{"formula": "MgCu₂Zn₄", "sg": "No. 139", "case": "point defect Mn_Mg, site fraction 1/4", "xc": "DFT-HSE06", "average DOS within approximately ±0.4 eV of the Fermi level [states/eV per atom]": 0.243, "degree of spin polarisation around E_F [%]": -2.52, "net magnetic moment of the simulation cell (spin only) [μ_B]": 3.768, "largest atomic spin magnetic moment [μ_B]": 4.298}